DFT results

At the SevenNet-l3i5 (machine-learned potential) level, CuAu-ordered Ga0.5Al0.5As shows an average volume per atom of 23.8 Å³ per atom.